Relaxed structures from a DFT study of these cases:
- C on O's site with added H near the interface of amorphous Al2O3 on amorphous In3GaZn2O8
- C on O's site near the interface of amorphous Al2O3 on amorphous In3GaZn2O8

They can include metastable forms and reference structures, such as a clean host or a free molecule. Learned potentials proposed many of the starting structures, and made any amorphous part.

A periodic cell (Al52CGa10In30O157Zn20, charge +3, net moment 1 μB), relaxed in r2SCAN:
270
Lattice="11 0 0 0 11 0 0 0 26.1985" pbc="T T T"
O 0.307 10.073 0.231
O 7.53 9.475 0.268
In 8.213 3.5 0.444
O 5.525 7.153 0.627
In 2.543 3.746 0.678
Zn 6.918 0.234 0.825
Zn 3.572 0.343 0.792
O 9.219 5.169 1.001
Ga 5.716 5.269 1.065
In 3.457 7.453 1.108
In 9.394 9.136 1.095
O 5.97 3.183 1.187
O 1.318 7.742 1.173
O 3.843 5.216 1.441
In 0.074 6.044 1.414
Zn 0.045 2.405 1.649
O 9.18 2.218 1.73
O 3.269 9.671 1.741
O 3.285 2.034 1.932
Zn 1.336 9.732 1.963
O 1.048 3.94 2.304
O 9.45 7.489 2.386
O 5.849 0.095 2.456
O 0.859 0.782 2.601
O 8.858 10.534 2.607
Zn 8.446 5.743 2.693
In 5.306 2.106 2.817
O 6.517 5.635 2.775
O 3.986 7.267 3.17
Zn 4.136 5.197 3.429
Ga 2.329 1.544 3.488
Zn 8.889 2.752 3.538
In 4.329 9.484 3.534
Ga 10.319 0.106 3.563
O 0.584 6.499 3.601
O 0.231 9.438 3.616
O 7.172 1.992 3.914
O 9.45 4.533 4
Ga 10.219 7.733 4.078
In 7.287 10.727 4.144
O 4.697 3.527 4.247
Zn 2.332 7.125 4.242
O 3.597 0.409 4.26
In 0.651 4.433 4.327
O 6.16 8.965 4.298
O 10.1 1.563 4.646
In 6.404 6.914 4.562
O 2.645 5.301 4.839
O 1.779 2.557 4.938
O 8.549 7.151 4.978
O 2.971 8.73 5.166
Zn 1.207 9.496 5.313
In 6.362 2.888 5.608
O 8.921 10.244 5.551
O 6.859 4.994 5.694
O 10.895 8.094 5.857
Zn 4.343 0.524 6.018
O 6.397 0.57 5.98
In 8.965 5.073 6.012
In 3.191 3.843 6.114
O 0.093 4.799 6.345
O 5.135 6.901 6.261
In 9.235 1.094 6.501
Zn 1.214 1.555 6.574
O 4.562 2.378 6.653
O 8.233 2.989 6.735
In 8.944 8.467 6.759
O 1.383 10.636 6.809
Zn 0.42 6.561 7.022
In 3.866 8.274 7.041
Zn 5.835 5.457 7.295
O 9.385 6.51 7.598
O 4.365 10.319 7.582
O 2.118 2.89 7.739
O 10.723 1.614 7.841
O 1.792 7.763 7.845
O 7.154 8.782 7.768
In 6.475 10.805 7.948
O 4.176 4.689 8.107
Ga 0.973 9.493 8.157
O 8.332 0.653 8.4
In 3.992 2.552 8.704
O 10.215 9.231 8.694
In 7.733 2.852 8.774
O 6.854 4.857 8.908
O 5.929 1.736 8.995
In 0.445 3.088 9.077
Zn 8.63 5.729 9.155
O 4.338 8.036 9.152
O 9.535 4.013 9.585
In 6.535 8.041 9.572
In 4.006 10.135 9.748
Zn 2.241 7.538 9.782
O 1.858 9.665 9.807
O 3.301 1.096 10.017
In 4.739 5.244 10.027
In 9.433 0.34 10.081
O 6.203 10.084 10.11
O 8.486 7.308 10.336
Ga 10.132 8.177 10.273
O 1.786 3.84 10.47
O 0.47 6.981 10.61
Zn 1.632 0.364 10.734
O 0.025 1.502 10.695
O 8.004 1.983 10.83
O 4.577 3.325 10.853
Zn 5.973 1.882 10.97
O 5.953 6.58 10.99
O 3.141 6.357 11.077
O 9.827 9.692 11.349
Ga 2.932 2.848 11.641
In 9.01 3.6 11.601
In 1.349 5.414 11.838
O 4.052 9.637 11.884
Zn 6.08 10.233 12.069
Zn 7.822 6.92 12.181
In 4.493 7.542 12.179
O 2.104 1.344 12.415
O 10.8 3.669 12.581
O 7.903 4.996 12.601
O 5.645 1.037 12.678
O 6.415 8.419 12.704
Ga 0.355 1.821 12.79
O 2.701 4.125 12.995
O 9.928 0.672 13.181
Ga 9.618 9.788 13.211
O 8.866 8.102 13.485
O 0.571 5.86 13.757
In 3.918 9.994 13.949
O 3.784 7.835 14.047
O 5.784 3.836 14.13
O 0.953 8.755 14.084
Ga 6.088 2.003 14.173
Al 7.594 4.334 14.231
Zn 3.965 4.374 14.319
O 7.885 2.48 14.35
Al 0.025 4.219 14.385
C 1.488 9.807 14.419
O 0.491 2.432 14.603
In 7.099 8.432 14.68
O 5.959 10.256 14.743
O 9.36 4.575 14.915
Al 0.655 7.075 14.969
O 9.542 10.079 15.084
In 9.32 1.19 15.242
O 7.261 5.798 15.346
O 4.075 5.736 15.818
O 5.286 1.557 15.856
O 10.167 7.241 15.914
Al 3.698 7.616 15.857
O 3.214 9.461 15.886
Al 8.96 5.912 16.005
O 1.984 6.906 16.036
O 0.788 4.422 16.112
O 5.619 7.663 16.068
O 3.048 3.423 16.165
Al 6.088 0.02 16.337
Al 1.184 2.596 16.282
Al 5.765 5.849 16.421
Al 9.748 8.95 16.422
Al 2.407 5.153 16.514
Al 1.849 10.384 16.514
O 7.758 0.439 16.741
O 8.051 8.488 16.688
O 1.943 1.085 16.797
O 10.351 2.156 16.833
Al 4.541 2.812 16.923
O 0.311 9.617 17.062
O 5.685 4.172 17.198
O 8.801 5.037 17.525
O 5.48 9.818 17.477
Al 9.446 3.395 17.622
Al 6.53 8.259 17.584
O 3.789 7.712 17.871
O 7.808 2.809 17.987
O 6.6 6.357 18.031
Al 7.127 4.462 18.216
O 2.396 5.27 18.302
O 2.563 10.247 18.267
Al 7.805 1.112 18.384
O 4.161 1.985 18.419
Al 4.059 9.36 18.399
Al 2.472 1.163 18.733
O 1.354 2.655 18.726
Al 0.805 9.592 18.823
Al 2.663 6.894 18.949
O 6.38 0.531 19.206
O 1.293 7.942 19.194
O 9.277 0.823 19.34
O 10.067 3.445 19.27
Al 1.202 4.362 19.306
O 6.798 8.516 19.323
O 10.131 9.075 19.369
O 0.781 0.259 19.548
Al 10.829 1.837 19.544
O 0.025 5.674 19.484
Al 7.184 6.789 19.778
O 7.46 4.748 19.945
Al 5.015 1.537 19.995
Al 9.395 5.006 20.05
O 8.913 6.776 20.032
Al 10.64 7.392 19.957
O 4.464 9.34 20.173
Al 9.4 10.337 20.325
O 3.288 0.908 20.407
Al 6.305 9.972 20.37
O 3.395 6.709 20.538
O 5.882 6.386 20.924
O 5.859 2.829 20.979
O 1.89 4.283 20.974
O 7.9 10.229 21.13
O 0.419 1.943 21.262
Al 4.769 7.757 21.326
O 5.484 0.367 21.419
Al 6.076 4.628 21.393
Al 0.907 0.227 21.525
O 2.003 9.828 21.524
Al 3.725 10.493 21.51
O 9.813 4.634 21.709
Al 2.938 5.516 21.748
O 0.102 7.408 21.666
O 10.359 10.445 21.768
O 6.105 8.791 21.989
Al 1.341 3.08 22.171
Al 6.456 1.665 22.337
O 4.342 4.569 22.27
Al 1.638 8.168 22.429
Al 0.068 5.759 22.623
O 3.551 8.263 22.582
O 8.119 2.28 22.711
Al 7.483 9.567 22.719
O 7.14 4.85 22.871
O 1.841 6.313 22.858
O 2.742 2.405 23.041
Al 8.758 4.066 23.023
O 3.913 10.887 23.324
O 0.98 0.462 23.427
O 0.617 4.055 23.389
O 8.921 8.886 23.499
Al 10.374 9.995 23.462
O 6.963 0.083 23.591
Al 4.109 3.389 23.57
O 5.544 2.37 23.719
O 9.778 5.875 23.85
Al 2.61 0.858 23.922
O 0.694 8.836 23.878
O 4.945 6.442 24.065
Al 4.087 7.912 24.224
Al 8.503 1.508 24.295
Al 6.487 5.761 24.27
Al 5.35 10.799 24.382
Al 9.185 7.371 24.474
O 9.79 0.319 24.59
O 9.297 3.333 24.628
O 5.338 9.091 24.829
O 7.489 7.111 24.874
Al 0.015 3.857 25.018
O 3.968 3.375 25.341
Al 0.477 0.611 25.396
O 2.762 8.053 25.352
O 2.291 0.598 25.586
Al 5.646 2.577 25.631
O 6.532 4.592 25.598
Al 0.976 8.418 25.646
O 7.415 1.772 25.685
O 10.226 7.776 25.826
O 5.137 0.757 25.861
O 0.419 2.332 25.887
Al 6.497 8.216 25.858
O 0.987 4.957 26.002

A periodic cell (Al52CGa10In30O157Zn20, charge +3, net moment 1 μB), relaxed in r2SCAN:
270
Lattice="11 0 0 0 11 0 0 0 26.1985" pbc="T T T"
O 0.329 10.088 0.228
O 7.554 9.49 0.271
In 8.231 3.513 0.454
O 5.54 7.169 0.624
In 2.562 3.762 0.678
Zn 6.948 0.248 0.84
Zn 3.597 0.356 0.805
O 9.248 5.179 0.997
Ga 5.735 5.286 1.067
In 3.475 7.468 1.113
In 9.412 9.142 1.107
O 5.999 3.2 1.191
O 1.337 7.757 1.171
O 3.864 5.23 1.443
In 0.102 6.055 1.423
Zn 0.061 2.43 1.648
O 9.198 2.227 1.74
O 3.289 9.685 1.749
O 3.309 2.051 1.936
Zn 1.356 9.741 1.961
O 1.065 3.966 2.297
O 9.472 7.494 2.394
O 5.866 0.108 2.459
O 0.881 0.803 2.595
O 8.872 10.542 2.612
Zn 8.472 5.747 2.693
In 5.332 2.118 2.817
O 6.543 5.649 2.771
O 3.999 7.277 3.173
Zn 4.154 5.205 3.432
Ga 10.344 0.124 3.546
Ga 2.356 1.554 3.489
In 4.345 9.49 3.548
Zn 8.907 2.744 3.556
O 0.607 6.512 3.604
O 0.245 9.452 3.612
O 7.188 1.988 3.929
O 9.469 4.531 3.997
Ga 10.233 7.739 4.093
O 4.715 3.534 4.243
In 7.304 10.732 4.163
O 3.608 0.413 4.275
In 0.672 4.445 4.323
Zn 2.354 7.136 4.263
O 6.185 8.97 4.279
In 6.434 6.923 4.561
O 10.1 1.543 4.662
O 2.668 5.309 4.839
O 1.796 2.572 4.927
O 8.569 7.153 4.987
O 3.003 8.738 5.187
Zn 1.233 9.502 5.297
In 6.363 2.894 5.612
O 8.901 10.223 5.596
O 6.87 4.997 5.693
O 10.92 8.093 5.86
Zn 4.353 0.538 6.037
O 6.4 0.565 6.005
In 8.979 5.053 6.01
In 3.19 3.862 6.134
O 0.116 4.79 6.338
O 5.182 6.944 6.266
In 9.23 1.069 6.527
Zn 1.226 1.554 6.543
O 4.568 2.397 6.66
O 8.228 2.975 6.736
In 8.954 8.448 6.8
O 1.391 10.63 6.803
Zn 0.435 6.549 7.016
In 3.895 8.282 7.074
Zn 5.837 5.474 7.284
O 9.381 6.468 7.589
O 4.36 10.354 7.626
O 2.132 2.875 7.745
O 10.743 1.649 7.776
O 1.837 7.716 7.836
O 7.18 8.803 7.862
In 6.49 10.811 7.983
O 4.169 4.727 8.091
Ga 0.975 9.433 8.103
O 8.351 0.676 8.469
O 10.245 9.079 8.618
In 3.99 2.586 8.714
In 7.707 2.847 8.768
O 6.833 4.84 8.91
O 5.9 1.713 8.992
In 0.423 3.059 9.068
Zn 8.592 5.73 9.146
O 4.355 8.055 9.185
O 9.513 3.998 9.571
In 6.55 8.13 9.697
O 1.876 9.656 9.742
Zn 2.272 7.508 9.786
In 4.007 10.178 9.766
In 4.792 5.262 10.018
O 3.208 1.182 10.149
Ga 10.141 8.133 10.245
O 6.169 10.159 10.232
In 9.233 0.388 10.295
O 8.493 7.265 10.362
O 1.765 3.712 10.495
Zn 1.484 0.291 10.635
O 10.972 1.462 10.709
O 0.514 6.978 10.651
O 4.586 3.338 10.787
O 7.936 2.037 10.875
Zn 5.949 1.877 10.979
O 5.969 6.595 11.032
O 3.174 6.304 11.085
O 9.738 9.655 11.283
Ga 2.978 2.626 11.565
In 8.98 3.661 11.585
In 1.433 5.312 11.831
O 3.951 9.61 11.831
Zn 7.809 6.922 12.226
In 4.492 7.536 12.226
Zn 5.885 10.282 12.341
O 2.012 0.963 12.522
O 10.748 3.528 12.565
O 7.865 4.988 12.628
O 5.417 1.125 12.656
Ga 0.294 1.706 12.803
O 6.335 8.44 12.752
O 2.708 3.85 12.953
O 9.796 0.656 13.15
Ga 9.712 9.74 13.192
O 8.831 8.101 13.487
C 0.714 9.13 13.522
In 2.872 10.034 13.509
O 0.619 5.679 13.719
O 3.495 7.869 13.93
O 5.779 3.742 14.133
Ga 6.085 1.876 14.191
Zn 3.98 4.279 14.223
Al 7.554 4.267 14.24
O 0.78 8.15 14.174
Al 10.975 4.1 14.306
O 7.867 2.436 14.39
O 0.547 2.395 14.61
O 6.513 10.576 14.638
In 7.149 8.578 14.665
O 9.354 4.544 14.905
O 9.698 10.044 15.114
Al 0.65 6.527 15.244
In 9.245 1.105 15.279
O 7.226 5.723 15.346
O 3.035 9.661 15.581
O 4.088 5.726 15.661
Al 3.656 7.722 15.709
O 5.307 1.55 15.927
O 0.833 4.598 16.015
Al 8.89 5.854 16.011
O 10.167 7.103 16.024
O 5.596 7.705 15.951
O 3.009 3.4 16.234
O 2.053 6.905 16.155
Al 6.21 0.057 16.299
Al 1.171 2.631 16.298
Al 5.732 5.871 16.355
Al 9.827 8.867 16.416
Al 2.546 5.151 16.531
Al 1.903 10.413 16.634
O 8.089 8.467 16.665
O 10.335 2.242 16.795
O 7.853 0.42 16.857
O 1.879 1.112 16.873
Al 4.533 2.791 16.953
O 0.383 9.588 17.08
O 5.602 4.213 17.215
O 5.508 9.834 17.362
O 8.736 4.991 17.533
Al 6.538 8.263 17.522
Al 9.348 3.348 17.661
O 3.831 7.801 17.82
O 7.699 2.787 18.018
O 6.568 6.394 17.979
Al 7.058 4.467 18.21
O 2.502 5.287 18.319
O 2.643 10.26 18.285
Al 4.162 9.41 18.413
Al 7.789 1.106 18.471
O 4.134 2.01 18.475
Al 2.453 1.201 18.783
O 1.32 2.714 18.758
Al 2.731 6.948 18.906
Al 0.83 9.588 18.858
O 6.34 0.504 19.23
O 1.317 7.928 19.186
O 9.934 3.396 19.31
Al 1.306 4.412 19.323
O 6.783 8.54 19.282
O 9.284 0.824 19.388
O 10.167 9.075 19.392
O 0.811 0.288 19.537
O 0.041 5.63 19.453
Al 10.813 1.87 19.584
Al 7.184 6.808 19.737
O 7.422 4.78 19.929
Al 10.662 7.367 19.932
Al 5.003 1.545 20.035
Al 9.387 4.992 20.028
O 8.927 6.769 19.965
O 4.491 9.366 20.187
Al 9.423 10.328 20.344
Al 6.321 9.975 20.394
O 3.272 0.924 20.465
O 3.423 6.745 20.524
O 5.904 6.42 20.92
O 5.873 2.839 20.992
O 1.94 4.306 20.992
O 7.92 10.223 21.139
O 0.447 1.963 21.28
Al 4.793 7.776 21.332
Al 6.095 4.653 21.385
Al 0.94 0.248 21.539
O 5.492 0.38 21.453
O 2.005 9.823 21.508
Al 3.734 10.489 21.543
O 0.113 7.399 21.644
O 9.811 4.668 21.703
Al 2.975 5.556 21.75
O 10.387 10.468 21.778
O 6.126 8.807 21.998
Al 1.373 3.103 22.182
O 4.371 4.597 22.271
Al 6.472 1.682 22.351
Al 1.645 8.178 22.42
Al 0.079 5.774 22.618
O 3.572 8.298 22.58
O 8.137 2.295 22.712
Al 7.501 9.581 22.737
O 7.155 4.87 22.868
O 1.863 6.339 22.854
Al 8.77 4.083 23.02
O 2.767 2.438 23.061
O 3.922 10.9 23.35
O 1.018 0.474 23.433
O 0.626 4.08 23.382
O 8.943 8.903 23.506
Al 10.395 10.013 23.471
O 6.984 0.099 23.602
Al 4.139 3.421 23.578
O 5.565 2.39 23.73
Al 2.636 0.894 23.945
O 9.805 5.894 23.859
O 0.708 8.841 23.872
O 4.963 6.47 24.053
Al 4.106 7.939 24.226
Al 8.529 1.534 24.3
Al 6.503 5.781 24.269
Al 5.372 10.82 24.394
Al 9.205 7.387 24.482
O 9.817 0.343 24.589
O 9.31 3.354 24.626
O 5.362 9.11 24.832
O 7.507 7.13 24.874
Al 0.025 3.89 25.017
O 3.994 3.401 25.348
Al 0.497 0.634 25.407
O 2.781 8.076 25.353
O 2.308 0.639 25.607
Al 5.669 2.594 25.639
O 6.549 4.612 25.598
Al 0.994 8.432 25.646
O 7.439 1.787 25.69
O 10.243 7.795 25.832
O 5.157 0.778 25.87
O 0.427 2.359 25.884
Al 6.517 8.233 25.863
O 1.013 4.98 25.996

A periodic cell (Al52CGa10In30O157Zn20, charge +4), relaxed in r2SCAN:
270
Lattice="11 0 0 0 11 0 0 0 26.1985" pbc="T T T"
O 0.313 10.077 0.24
O 7.539 9.482 0.282
In 8.214 3.51 0.452
O 5.518 7.146 0.607
In 2.539 3.741 0.682
Zn 6.938 0.243 0.848
Zn 3.585 0.343 0.812
O 9.226 5.173 1.004
Ga 5.71 5.266 1.067
In 3.463 7.453 1.122
In 9.404 9.15 1.101
O 5.979 3.195 1.196
O 1.33 7.75 1.188
O 3.838 5.215 1.446
In 0.073 6.062 1.412
O 9.174 2.221 1.741
Zn 0.036 2.421 1.658
O 3.271 9.668 1.751
O 3.281 2.038 1.943
Zn 1.339 9.742 1.973
O 1.054 3.936 2.321
O 9.445 7.497 2.379
O 5.838 0.101 2.464
O 0.844 0.79 2.609
O 8.842 10.55 2.608
Zn 8.443 5.753 2.69
In 5.301 2.115 2.817
O 6.518 5.635 2.768
O 4.001 7.252 3.187
Zn 4.101 5.176 3.43
Ga 2.311 1.558 3.494
Zn 8.872 2.756 3.544
In 4.317 9.489 3.547
Ga 10.302 0.122 3.565
O 0.57 6.5 3.604
O 0.206 9.446 3.61
O 7.162 1.998 3.928
O 9.434 4.535 4.004
Ga 10.206 7.735 4.069
In 7.263 10.732 4.141
Zn 2.323 7.118 4.231
O 3.559 0.401 4.264
O 4.669 3.517 4.254
In 0.623 4.431 4.332
O 6.142 8.967 4.318
In 6.359 6.904 4.538
O 10.095 1.571 4.672
O 2.615 5.297 4.848
O 1.746 2.549 4.959
O 8.52 7.141 4.953
O 2.947 8.722 5.156
Zn 1.189 9.497 5.293
O 8.888 10.258 5.55
In 6.325 2.881 5.618
O 6.827 4.983 5.694
O 10.864 8.103 5.856
Zn 4.294 0.528 6.017
O 6.349 0.58 5.972
In 8.929 5.069 6.008
In 3.145 3.838 6.122
O 5.11 6.886 6.254
O 0.056 4.785 6.356
In 9.19 1.109 6.499
Zn 1.173 1.53 6.591
O 4.509 2.378 6.664
In 8.888 8.456 6.701
O 8.205 2.995 6.763
O 1.387 10.625 6.796
Zn 0.382 6.556 7.006
In 3.849 8.262 7.022
Zn 5.794 5.441 7.288
O 9.35 6.527 7.586
O 4.322 10.305 7.569
O 7.127 8.783 7.741
O 2.045 2.882 7.75
O 1.772 7.747 7.827
In 6.424 10.802 7.931
O 10.688 1.473 7.95
O 4.133 4.683 8.126
Ga 0.989 9.472 8.134
O 8.256 0.667 8.383
In 3.937 2.556 8.711
O 10.22 9.276 8.708
In 7.656 2.829 8.797
O 6.812 4.869 8.916
O 5.849 1.712 9.003
In 0.402 3.084 9.094
Zn 8.61 5.721 9.134
O 4.311 8.018 9.144
In 6.521 8.014 9.531
O 9.509 4.005 9.559
Zn 2.248 7.511 9.749
In 3.984 10.136 9.725
In 9.649 0.227 9.785
O 1.843 9.66 9.803
O 3.278 1.097 10.031
In 4.745 5.239 10.036
O 6.166 10.052 10.06
O 8.476 7.303 10.326
Ga 10.118 8.175 10.29
O 1.737 3.849 10.495
O 0.464 6.978 10.572
O 0.009 1.476 10.711
Zn 1.639 0.359 10.751
O 7.857 2.067 10.837
O 4.527 3.337 10.889
Zn 5.897 1.903 11.006
O 5.951 6.595 10.998
O 3.136 6.362 11.088
O 9.824 9.715 11.32
In 8.926 3.618 11.566
Ga 2.879 2.861 11.662
In 1.331 5.453 11.836
O 4.028 9.672 11.872
Zn 6.129 10.261 11.972
In 4.484 7.589 12.137
Zn 7.8 6.941 12.174
O 2.066 1.347 12.439
O 10.72 3.623 12.537
O 7.898 5.027 12.63
O 5.545 0.987 12.735
O 6.382 8.48 12.706
Ga 0.294 1.803 12.752
O 2.661 4.147 13.015
O 9.876 0.697 13.216
O 0.856 8.726 13.184
Ga 9.601 9.81 13.179
C 1.686 9.469 13.389
O 8.829 8.136 13.477
O 0.502 5.842 13.733
In 4.118 10.056 13.933
O 3.82 7.892 14.028
O 5.787 3.807 14.103
Ga 6.086 1.975 14.199
Al 7.587 4.315 14.235
Zn 4.032 4.476 14.185
Al 10.959 4.168 14.267
O 7.872 2.462 14.405
O 0.537 2.482 14.595
In 7.109 8.436 14.676
O 6.08 10.305 14.788
O 9.352 4.568 14.934
O 9.735 10.044 15.073
In 9.325 1.153 15.277
O 7.227 5.766 15.356
Al 0.62 6.413 15.365
O 3.162 9.578 15.734
O 4.113 5.731 15.755
Al 3.702 7.694 15.826
O 5.287 1.556 15.901
O 0.832 4.662 16.01
Al 8.884 5.874 16.046
O 10.164 7.13 16.021
O 2.059 6.938 16.092
O 5.63 7.683 16.064
Al 1.203 2.611 16.275
O 2.984 3.406 16.27
Al 6.136 0.043 16.388
Al 5.762 5.863 16.439
Al 9.838 8.889 16.395
Al 2.56 5.154 16.56
Al 1.93 10.378 16.634
O 8.1 8.489 16.661
O 7.818 0.422 16.78
O 1.905 1.08 16.821
O 10.375 2.247 16.802
Al 4.518 2.795 16.966
O 0.394 9.579 17.069
O 5.63 4.186 17.238
O 8.755 4.988 17.55
O 5.509 9.814 17.474
Al 6.582 8.268 17.581
Al 9.383 3.352 17.672
O 3.815 7.752 17.863
O 7.741 2.769 18.002
O 6.609 6.367 18.029
Al 7.086 4.435 18.249
O 2.483 5.283 18.335
O 2.63 10.244 18.309
Al 7.81 1.083 18.436
O 4.148 1.972 18.466
Al 4.133 9.367 18.458
Al 2.463 1.171 18.801
O 1.34 2.687 18.756
Al 0.828 9.575 18.863
Al 2.725 6.921 18.974
O 6.371 0.503 19.224
O 1.317 7.916 19.2
O 9.965 3.383 19.319
Al 1.298 4.382 19.344
O 6.836 8.521 19.327
O 9.299 0.791 19.351
O 10.165 9.057 19.39
O 0.814 0.274 19.538
O 0.045 5.617 19.46
Al 10.824 1.844 19.586
Al 7.205 6.784 19.785
Al 5.017 1.518 20.04
O 7.45 4.742 19.961
O 8.941 6.746 20.008
Al 10.667 7.353 19.953
Al 9.404 4.972 20.062
O 4.502 9.326 20.212
Al 9.42 10.31 20.346
Al 6.33 9.956 20.413
O 3.29 0.894 20.464
O 3.426 6.72 20.575
O 5.908 6.386 20.935
O 5.873 2.816 20.997
O 1.933 4.29 21.011
O 7.925 10.229 21.157
O 0.446 1.944 21.282
Al 6.095 4.622 21.409
Al 4.809 7.743 21.387
Al 0.936 0.23 21.548
O 5.503 0.352 21.451
O 2 9.809 21.508
Al 3.736 10.454 21.56
O 9.833 4.638 21.726
O 0.128 7.378 21.659
Al 2.974 5.527 21.791
O 10.386 10.448 21.778
O 6.147 8.783 22.016
Al 1.361 3.083 22.198
O 4.37 4.561 22.289
Al 6.477 1.658 22.358
Al 1.649 8.167 22.438
Al 0.09 5.759 22.646
O 3.571 8.321 22.595
O 8.137 2.282 22.723
Al 7.512 9.572 22.755
O 7.16 4.852 22.881
O 1.872 6.329 22.887
Al 8.772 4.066 23.036
O 2.755 2.405 23.063
O 1.004 0.451 23.437
O 0.637 4.066 23.407
O 3.925 10.892 23.356
O 8.952 8.893 23.521
Al 10.402 10.008 23.479
O 6.987 0.089 23.616
Al 4.129 3.379 23.585
O 5.558 2.357 23.737
O 9.802 5.878 23.871
O 0.71 8.832 23.885
Al 2.625 0.865 23.951
O 4.976 6.491 23.99
Al 4.103 7.943 24.239
Al 8.518 1.515 24.312
Al 6.497 5.777 24.268
Al 5.37 10.818 24.407
Al 9.204 7.374 24.493
O 9.812 0.332 24.602
O 9.307 3.338 24.641
O 5.356 9.108 24.848
O 7.504 7.119 24.886
Al 0.018 3.876 25.033
Al 0.486 0.623 25.424
O 3.978 3.379 25.352
O 2.776 8.056 25.364
O 2.296 0.609 25.613
Al 5.656 2.583 25.646
O 6.521 4.601 25.594
O 7.426 1.779 25.699
Al 0.992 8.421 25.657
O 10.245 7.776 25.844
O 5.148 0.769 25.887
O 0.432 2.349 25.901
Al 6.51 8.222 25.871
O 0.995 4.971 26.015
